Calculated properties

r²SCAN + SOC predicts that CoMo4V5 (P4/mmm) has a magnetocrystalline anisotropy constant of -0.034 MJ/m³ and a magnetic anisotropy energy (MAE) of -0.029 meV per magnetic atom.
r²SCAN + SOC predicts that Mn2Fe4GeSi (R-3m) has a magnetocrystalline anisotropy constant of 0.34 MJ/m³ and a magnetic anisotropy energy (MAE) of 0.033 meV per magnetic atom.
r²SCAN + SOC predicts that Ba3Fe2O5Te (P4/mmm) has a magnetocrystalline anisotropy constant of -0.36 MJ/m³ and a magnetic anisotropy energy (MAE) of -0.22 meV per magnetic atom.
r²SCAN + SOC predicts that AlFe2Hf (P4/mmm) has a magnetocrystalline anisotropy constant of 2.37 MJ/m³ and a magnetic anisotropy energy (MAE) of 0.42 meV per magnetic atom.
r²SCAN + SOC gives CoLiNaO3 (C2/c) a magnetocrystalline anisotropy constant of 1.01 MJ/m³ and a magnetic anisotropy energy (MAE) of 0.39 meV per magnetic atom.
r²SCAN + SOC predicts that NiPt6Ti (P4/mmm) has a magnetocrystalline anisotropy constant of -0.79 MJ/m³ and a magnetic anisotropy energy (MAE) of -0.58 meV per magnetic atom.
r²SCAN + SOC predicts that MnS2Sc2Se2 (Cm) has a magnetocrystalline anisotropy constant of 0.051 MJ/m³ and a magnetic anisotropy energy (MAE) of 0.048 meV per magnetic atom.
r²SCAN + SOC predicts that CoCuInSc (F-43m) has a magnetocrystalline anisotropy constant of -0.060 MJ/m³ and a magnetic anisotropy energy (MAE) of -0.024 meV per magnetic atom.
r²SCAN + SOC predicts that Ti2CrPt (P4/mmm) has a magnetocrystalline anisotropy constant of -0.76 MJ/m³ and a magnetic anisotropy energy (MAE) of -0.28 meV per magnetic atom.
r²SCAN + SOC gives gamma-iron disilicide a magnetocrystalline anisotropy constant of 0.047 MJ/m³.
r²SCAN + SOC predicts that Fe4Ni7Zn (P-1) has a magnetocrystalline anisotropy constant of 0.20 MJ/m³, a magnetic anisotropy energy (MAE) of 0.015 meV per magnetic atom, an anisotropy field of 0.36 T, a κ (magnetic hardness) of 0.36 and a theoretical maximum energy product of 298 kJ/m³.
r²SCAN + SOC predicts that GaMn2 (I4/mmm) has a magnetocrystalline anisotropy constant of -1.35 MJ/m³ and a magnetic anisotropy energy (MAE) of -0.18 meV per magnetic atom. Experimentally, GaMn2 (phase not stated) has a magnetic anisotropy constant of 2.35 MJ/m³ (298 K).
r²SCAN + SOC predicts that CrCs3H6 (Fm-3m) has a magnetocrystalline anisotropy constant of -0.013 MJ/m³ and a magnetic anisotropy energy (MAE) of -0.016 meV per magnetic atom.
r²SCAN + SOC predicts that Fe2Ni5Al (I4/mmm) has a magnetocrystalline anisotropy constant of -0.28 MJ/m³ and a magnetic anisotropy energy (MAE) of -0.026 meV per magnetic atom.
r²SCAN + SOC gives Ti2CoIr2AuAl2 (P-4m2) a magnetocrystalline anisotropy constant of 0.81 MJ/m³ and a magnetic anisotropy energy (MAE) of 0.59 meV per magnetic atom.
r²SCAN + SOC gives Fe5Si4Y2 (Fmmm) a magnetocrystalline anisotropy constant of 0.22 MJ/m³ and a magnetic anisotropy energy (MAE) of 0.046 meV per magnetic atom.
r²SCAN + SOC predicts that Co3Ir3Nb2 (Amm2) has a magnetocrystalline anisotropy constant of 1.45 MJ/m³ and a magnetic anisotropy energy (MAE) of 0.33 meV per magnetic atom.
r²SCAN + SOC gives CoInSc2 (P4/mmm) a magnetocrystalline anisotropy constant of -0.13 MJ/m³ and a magnetic anisotropy energy (MAE) of -0.062 meV per magnetic atom.
r²SCAN + SOC gives CoZr3 (Cmcm) a magnetocrystalline anisotropy constant of 0.17 MJ/m³ and a magnetic anisotropy energy (MAE) of 0.084 meV per magnetic atom.
r²SCAN + SOC predicts that As2Ni9Zn (I4/mmm) has a magnetocrystalline anisotropy constant of 0.29 MJ/m³ and a magnetic anisotropy energy (MAE) of 0.048 meV per magnetic atom.
r²SCAN + SOC gives LaFe4Si (Cmmm) a magnetocrystalline anisotropy constant of 0.79 MJ/m³ and a magnetic anisotropy energy (MAE) of 0.11 meV per magnetic atom.
r²SCAN + SOC gives Ru5TaV6 (Immm) a magnetocrystalline anisotropy constant of 0.070 MJ/m³ and a magnetic anisotropy energy (MAE) of 0.012 meV per magnetic atom.
r²SCAN + SOC predicts that NiRh6Ga (C2/m) has a magnetocrystalline anisotropy constant of 0.19 MJ/m³ and a magnetic anisotropy energy (MAE) of 0.13 meV per magnetic atom.
r²SCAN + SOC predicts that CoCrMn2N (P4/mmm) has a magnetocrystalline anisotropy constant of -0.11 MJ/m³ and a magnetic anisotropy energy (MAE) of -0.011 meV per magnetic atom.
r²SCAN + SOC predicts that RaZnCm2S5 (I4/mcm) has a magnetocrystalline anisotropy constant of 0.68 MJ/m³ and a magnetic anisotropy energy (MAE) of 0.45 meV per magnetic atom.
r²SCAN + SOC gives FeAuO3 (C2/m) a magnetocrystalline anisotropy constant of 0.97 MJ/m³ and a magnetic anisotropy energy (MAE) of 0.38 meV per magnetic atom.
r²SCAN + SOC predicts that CoNi2Pt (I-4m2) has a magnetocrystalline anisotropy constant of 0.91 MJ/m³, a magnetic anisotropy energy (MAE) of 0.091 meV per magnetic atom, an anisotropy field of 2.4 T, a κ (magnetic hardness) of 1.14 and a theoretical maximum energy product of 176 kJ/m³.
r²SCAN + SOC predicts that Ca2CoSi (R3m) has a magnetocrystalline anisotropy constant of 0.035 MJ/m³ and a magnetic anisotropy energy (MAE) of 0.022 meV per magnetic atom.
r²SCAN + SOC gives CoMn5V6 (Immm) a magnetocrystalline anisotropy constant of 0.021 MJ/m³ and a magnetic anisotropy energy (MAE) of 0.0016 meV per magnetic atom.
r²SCAN + SOC gives MnCoZn4 (C2/m) a magnetocrystalline anisotropy constant of 0.25 MJ/m³ and a magnetic anisotropy energy (MAE) of 0.063 meV per magnetic atom.
r²SCAN + SOC predicts that MnPt12Zn3 (P4/mmm) has a magnetocrystalline anisotropy constant of -0.34 MJ/m³ and a magnetic anisotropy energy (MAE) of -0.50 meV per magnetic atom.
r²SCAN + SOC predicts that Mg2CrRh9 (P4/mmm) has a magnetocrystalline anisotropy constant of 0.080 MJ/m³ and a magnetic anisotropy energy (MAE) of 0.083 meV per magnetic atom.